Computed values

compound & system & functional & remark & lattice constant a [Å] \\
\hline
zinc blende Al0.75Sc0.25N with Ca on 4.17% of the cation sites and Zr on 4.17% of the cation sites & stress-free, one quasi-random Al32Sc12Zr2Ca2N48 cell & DFT (LDA) & not checked against measurements & 4.515 \\